We ran HSE06 hybrid DFT on NbAu4Ag [P4/mmm, #123] and found that its N(E) within ~0.2 eV of E_F is 0.390 states/eV per atom.
When neutral V(C) (next to 6 Hf) in Hf3ZrC2N2 [R3m, #160] (32-atom supercell) is calculated with GGA-PBEsol, the N(E) within ~0.4 eV of E_F is 0.247 states/eV per atom.
When Na(Rb) in Rb2MnSe2 [Ibam, #72] (1 of 12 replaced) is calculated with BEEF-vdW (remark: not the ground state; doubtful: it includes the strain energy of another functional's geometry), the substitution energy is 0.58 eV.
When Pt(Co) (site 1 of 2) in Fe5Co3B8 [Cm, #8] (1 of 6 replaced) is calculated with GGA-PBEsol, the substitution energy is 1.39 eV.